Simulation summary

2H-tungsten disulphide (P63/mmc) by r2SCAN+rVV10 -> elastic constant C33 51.09 GPa, elastic constant C44 16.21 GPa, VRH Poisson's ratio 0.214
Mg2ZrGeO6 (R3) by GGA-PBE -> elastic constant C33 231.6 GPa, elastic constant C44 72.88 GPa, VRH Poisson's ratio 0.285, longitudinal sound speed in the polycrystalline material 7.261 km s⁻¹, speed of sound (shear waves, polycrystal) 3.982 km s⁻¹, elastic-constant Debye temperature TD 597.0 K
ilmenite-type zinc tin trioxide by r2SCAN meta-GGA -> elastic constant C33 228.7 GPa, elastic constant C44 29.67 GPa
tetragonal stannic oxide (P42/nmc), same cell size and shape as ZrO2 by AM05 -> elastic constant C33 342.3 GPa, elastic constant C44 10.65 GPa, VRH Poisson's ratio 0.396 [experiment: unstrained SnO2 (P42/mnm): Poisson's ratio = 0.29 (298 K)]
wurtzite AlSb (P63mc) by GGA-PBEsol -> elastic constant C33 111.3 GPa, elastic constant C44 22.91 GPa
trigonal BaMg2Sb2 (P-3m1) by rev-vdW-DF2 -> elastic constant C33 66.45 GPa, elastic constant C44 25.50 GPa, VRH Poisson's ratio 0.229, longitudinal sound speed in the polycrystalline material 3.995 km s⁻¹, speed of sound (shear waves, polycrystal) 2.368 km s⁻¹, elastic-constant Debye temperature TD 242.7 K
CsKCl2 (R-3m), at 2 GPa by GGA-PBE -> elastic constant C33 30.05 GPa, elastic constant C44 16.71 GPa, VRH Poisson's ratio 0.327, longitudinal sound speed in the polycrystalline material 3.457 km s⁻¹, speed of sound (shear waves, polycrystal) 1.752 km s⁻¹, elastic-constant Debye temperature TD 179.2 K
SrAlSiH (P3m1) by GGA-PBEsol -> elastic constant C33 59.98 GPa, elastic constant C44 44.34 GPa, VRH Poisson's ratio 0.189, longitudinal sound speed in the polycrystalline material 5.896 km s⁻¹, speed of sound (shear waves, polycrystal) 3.651 km s⁻¹, elastic-constant Debye temperature TD 453.4 K
trigonal SnGeSi4 (P3m1) by GGA-PBE -> elastic constant C33 153.8 GPa, elastic constant C44 43.55 GPa, VRH Poisson's ratio 0.216, theoretical Vickers hardness (Hv, empirical model) 7.396 GPa, longitudinal sound speed in the polycrystalline material 6.127 km s⁻¹, speed of sound (shear waves, polycrystal) 3.687 km s⁻¹
trigonal YGaN2 (P3m1) by GGA-PBE -> elastic constant C33 173.6 GPa, elastic constant C44 31.25 GPa, VRH Poisson's ratio 0.356, longitudinal sound speed in the polycrystalline material 5.741 km s⁻¹, speed of sound (shear waves, polycrystal) 2.711 km s⁻¹, elastic-constant Debye temperature TD 367.1 K
3R-MoSSe (R3m) by PBE+D3(BJ) -> elastic constant C33 60.85 GPa, elastic constant C44 25.16 GPa, VRH Poisson's ratio 0.202
CuAu-ordered Ga2PAs by r2SCAN meta-GGA -> elastic constant C33 127.6 GPa, elastic constant C44 69.79 GPa, VRH Poisson's ratio 0.226, theoretical Vickers hardness (Hv, empirical model) 8.547 GPa, longitudinal sound speed in the polycrystalline material 5.806 km s⁻¹, speed of sound (shear waves, polycrystal) 3.457 km s⁻¹